DFT results

1. Co2IrNb (P4/mmm, no. 123): PBEsol (remark: without LO-TO splitting) highest optical phonon frequency at Γ 241 cm⁻¹
2. InAl2As3 (Imm2), at 1 GPa: PBEsol (remark: without LO-TO splitting) highest optical phonon frequency at Γ 358 cm⁻¹